| Crystal | Space group | Functional | Volume per atom [A^3/atom] |
|---|---|---|---|
| RuRh2 | I4/mmm | r2SCAN+SOC | 14 |